We ran DFT-r2SCAN on Ag$_2$CaGe (#36) and found that its color coordinate L* is 79, its CIELAB a* (+ red, − green) is 1, its CIELAB b* is -2 and its chroma in the CIE L*a*b* colour space is 2.

When C$_{13}$H$_{22}$O (#4) is calculated with r2SCAN+rVV10, the elastic stiffness C44 is 4.9 GPa, the elastic stiffness C55 is 5.9 GPa, the elastic stiffness C66 is 4.4 GPa, the elastic stiffness C15 is 1.8 GPa, the elastic stiffness C25 is -2.7 GPa and the elastic stiffness C35 is 0.6 GPa.

When NbTaS (#129) is calculated with DFT-r2SCAN, the elastic stiffness C11 is 278 GPa, the elastic stiffness C12 is 134 GPa, the elastic stiffness C13 is 29.3 GPa, the elastic stiffness C33 is 67.2 GPa, the elastic stiffness C44 is 39.4 GPa and the elastic stiffness C66 is 132 GPa.

We ran r2SCAN+U on NiMgO$_3$ (#62) and found that its ratio of bulk to shear moduli (K/G) is 1.75, its longitudinal wave velocity is 8.50 km/s, its shear wave velocity is 4.84 km/s, its v$_m$ is 5.38 km/s, its Θ$_D$ is 776 K and its lower limit of lattice thermal conductivity is 2.4 W m⁻¹ K⁻¹.

We ran r2SCAN+rVV10 shifted to the HSE06 gap on YbSnBr4 (P2/m) and found that its static refractive index n(0) is 2.06, its ε$_∞$ is 4.24, its index of refraction at 589 nm is 2.22, its long-wavelength Δn is 0.167, its Δn(589 nm) is 0.275 and its direct optical absorption onset E$_{onset}$ at 1 μm⁻¹ is 2.29 eV.

We ran DFT-r2SCAN on IrFe$_3$La$_4$Si$_4$ (#115) and found that its E$_f$ is -0.60 eV/atom.

We ran DFT-r2SCAN on KEuP4O12 (P21) and found that its V$_{zz}$(K) is 2.39 ×10²¹ V/m², its EFG asymmetry parameter η at the K site is 0.70, its absolute value of eQV_zz/h at the potassium nucleus is 3.48 MHz and its highest NQR transition frequency for K is 1.88 MHz.

We ran DFT-HSE06 on CoNiP (F-43m) and found that its computed energy gap is 0.00 eV.